Computed values

When the gas-phase reaction Hf(CH3O)3Cp + cyclo[OSiH2OSiH2] → Hf(OSiH2OSiH2(cyclo[CHCHCHCHCH]))(CH3O)3 (second reactant: a molecular model of a siloxane ring of two Si; surface modeled: silica) is calculated with ωB97M-V//ωB97X-D3(BJ) (remark: not checked against measurements), the Gibbs energy of reaction at 100 °C and 1 bar is -20.2 kJ/mol, the Gibbs energy of reaction at 200 °C and 1 bar is -3.7 kJ/mol, the Gibbs energy of reaction at 300 °C and 1 bar is 13.0 kJ/mol and the Gibbs energy of reaction at 400 °C and 1 bar is 29.6 kJ/mol.